Calculated properties

compound, space group, functional, Fermi-level density of states [per eV per atom]
Sc8As3PS4, R-3m, r2SCAN, 0.36